1. NbRu₃ (P6₃/mmc): HISS+SOC N(E) within ~0.4 eV of E_F 0.842 states/eV per atom
2. Ba2Zn (I4/mmm): HSE06 hybrid DFT N(E) within ~0.4 eV of E_F 0.793 states/eV per atom
3. ZrSnS2Se2 (Cm): rVV10 N(E) within ~0.4 eV of E_F 0.266 states/eV per atom
4. CoGaGe (Pnma): r2SCAN meta-GGA N(E) within ~0.4 eV of E_F 0.561 states/eV per atom
5. TaNbFe₂Ni₄ (P4/mmm), (1+1) SL: DFT (PBEsol) N(E) within ~0.4 eV of E_F 0.794 states/eV per atom, spin polarisation near the Fermi level -48.14 %, highest spin moment of any atom 0.850 μB, MCA energy (positive for easy-axis anisotropy) 0.008 meV/atom, magnetocrystalline anisotropy constant K (K > 0 for an easy axis) 0.106 MJ/m³, orbital moment m_orb of the most strongly magnetic element 0.036 μB
6. Sc₆Ru₄FeCo (P4/mmm), (1+1) SL: WC (remark: doubtful) N(E) within ~0.4 eV of E_F 0.861 states/eV per atom
7. MgIrRuCoC (Pmm2), 4 + 4 superlattice: r2SCAN meta-GGA N(E) within ~0.4 eV of E_F 0.679 states/eV per atom
8. BeCu₂SiSe₄ (Amm2): SCAN N(E) within ~0.4 eV of E_F 0.159 states/eV per atom
9. NdPt₂SiGe (I4mm), (1+1) SL: r2SCAN meta-GGA N(E) within ~0.4 eV of E_F 1.162 states/eV per atom, spin polarisation near the Fermi level 47.33 %, highest spin moment of any atom 3.019 μB
10. NbNi3 (P63/mmc): DFT (PBEsol) N(E) within ~0.4 eV of E_F 0.597 states/eV per atom
11. AgLaPdPtAl₂ (P2/m), (1+1) SL: optB88-vdW N(E) within ~0.4 eV of E_F 0.526 states/eV per atom
12. HfTiTe4 (C2/m): vdW-DF2 N(E) within ~0.4 eV of E_F 0.459 states/eV per atom